| formula | case | functional | remark | nuclear quadrupole coupling constant C_Q of ¹⁷O [MHz] | EFG tensor asymmetry |
|---|---|---|---|---|---|
| amorphous InGaZnO4 with a low mass density of 4.75 g cm⁻³ | O atom (bonded to 2 Ga and 1 Zn; 3.44 Å from the defect) at interstitial H (charge -1; as a hydroxyl; nearest metals Ga at 2.6 Å, In at 2.9 Å, In at 3.0 Å, Ga at 3.8 Å and Zn at 3.8 Å) | DFT-r2SCAN | such values missed their lab check; a learned potential made the glass; metals trap two of the electrons, and in HSE06 such forms are almost never as stable as charge +1 | 5.40 | 0.43 |